{"compound": "hafnium titanium selenide (HfTiSe4)", "space_group": "C2, No. 5", "method": "r2SCAN", "remark": "doubtful: it includes the strain energy of another functional's geometry", "formation energy [eV/atom]": -1.41}
{"compound": "Ni2Al3 intermetallic", "space_group": "I4/mmm, No. 139", "method": "AM05", "formation energy [eV/atom]": -0.53, "lab value": "Ni2Al3 (hexagonal, P-3m1): formation enthalpy -282.4 kJ/mol (298 K)"}
{"compound": "Cd6S5Te", "space_group": "C2, No. 5", "method": "vdW-DF-cx", "remark": "doubtful: it includes the strain energy of another functional's geometry", "formation energy [eV/atom]": -0.59}
{"compound": "InGaAl4Bi4P2", "space_group": "Cm", "method": "LDA", "formation energy [eV/atom]": -0.05}
{"compound": "Ga2B2N3P", "space_group": "R3m, No. 160", "method": "rev-vdW-DF2", "formation energy [eV/atom]": -0.44}
{"compound": "Hf3STe5", "space_group": "P3m1, No. 156", "method": "r²SCAN+D3(BJ)", "formation energy [eV/atom]": -1.12}
{"compound": "hafnium zirconium cobalt silicide (HfZrCoSi2)", "space_group": "I-4m2, No. 119", "method": "PBEsol", "formation energy [eV/atom]": -0.53}
{"compound": "ScSiGe", "space_group": "Cmcm, No. 63", "method": "PBEsol", "formation energy [eV/atom]": -0.52}
{"compound": "LiLa2RuO6", "space_group": "P21/c", "method": "r2SCAN", "formation energy [eV/atom]": -2.77}
{"compound": "Sc4AsS3", "space_group": "I4/mmm", "method": "PBEsol", "formation energy [eV/atom]": -1.86}
{"compound": "La2Fe2O3S2", "space_group": "I4/mmm", "system": "spins ferromagnetic", "method": "PBEsol", "formation energy [eV/atom]": -2.08}
{"compound": "sodium manganese bismuth oxide (Na3Mn2BiO6)", "space_group": "C2, No. 5", "method": "PBEsol", "formation energy [eV/atom]": -1.57}
{"compound": "Fe4As3PSe4", "space_group": "P1", "system": "P1 order with 40% unlike pairs", "method": "SCAN+rVV10", "remark": "doubtful: it includes the strain energy of another functional's geometry", "formation energy [eV/atom]": -0.29}
{"compound": "Cs2PbCrCl6", "space_group": "Fm-3m", "system": "spins ferromagnetic", "method": "r2SCAN", "formation energy [eV/atom]": -1.77}
{"compound": "lithium rhodium silicide (LiRhSi2)", "space_group": "P2_1/m, No. 11", "method": "HSE06", "formation energy [eV/atom]": -0.54}
{"compound": "HgAu2SiS2Se2", "space_group": "Fmm2, No. 42", "method": "PBEsol", "formation energy [eV/atom]": -0.17}
{"compound": "rubidium tantalum fluoride (RbTaF6)", "space_group": "R-3m, No. 166", "method": "PET-MAD-S 1.6 (machine-learned potential)", "formation energy [eV/atom]": -3.50}
{"compound": "Ba4PtOI2", "space_group": "P2/m", "method": "r2SCAN", "formation energy [eV/atom]": -1.76}
{"compound": "Hf2NbSn intermetallic", "space_group": "Cmcm, No. 63", "method": "PET-OMat-S (machine-learned potential)", "formation energy [eV/atom]": -0.27}
{"compound": "Ba3Ga4Si2", "space_group": "C2/m", "method": "r2SCAN", "formation energy [eV/atom]": -0.57}
{"compound": "C26H17F2NO4", "space_group": "P-1, No. 2", "method": "LDA", "remark": "doubtful: it includes the strain energy of another functional's geometry", "formation energy [eV/atom]": -0.27}
{"compound": "lanthanum copper fluoride (LaCuF6)", "space_group": "R-3, No. 148", "method": "WC", "remark": "doubtful: it includes the strain energy of another functional's geometry", "formation energy [eV/atom]": -2.66}
{"compound": "potassium tin arsenide (KSnAs)", "space_group": "P6_3mc, No. 186", "method": "r2SCAN", "formation energy [eV/atom]": -0.50}
{"compound": "AlNaSiO4", "space_group": "I-4, No. 82", "method": "HSE06", "formation energy [eV/atom]": -2.90, "lab value": "AlNaSiO4 (carnegieite): formation enthalpy -2104.3 kJ/mol (298 K)"}
{"compound": "LaBaS2Br", "space_group": "P4/nmm, No. 129", "method": "PBEsol", "formation energy [eV/atom]": -2.02}
{"compound": "WRb2Br2I4", "space_group": "I4/mmm, No. 139", "method": "HSE06", "remark": "doubtful: it includes the strain energy of another functional's geometry", "formation energy [eV/atom]": -0.92}
{"compound": "gadolinium platinum germanide (GdPt3Ge)", "space_group": "P4mm, No. 99", "method": "HSE06", "formation energy [eV/atom]": -1.05}
{"compound": "barium gadolinium selenide (BaGd2Se3)", "space_group": "C2/m, No. 12", "method": "r2SCAN", "formation energy [eV/atom]": -2.12}
{"compound": "TiWSi3C5", "space_group": "P3m1, No. 156", "method": "GAM", "remark": "doubtful: it includes the strain energy of another functional's geometry", "formation energy [eV/atom]": 0.40}
{"compound": "Sc3Ga intermetallic", "space_group": "I4/mmm, No. 139", "method": "PBEsol", "formation energy [eV/atom]": -0.30}
{"compound": "PtCu15 intermetallic", "space_group": "P-6m2, No. 187", "method": "r2SCAN", "formation energy [eV/atom]": -0.02}
{"compound": "Sn6H18F2N2Pd", "space_group": "C2/m", "method": "mBEEF", "remark": "doubtful: it includes the strain energy of another functional's geometry", "formation energy [eV/atom]": -0.04}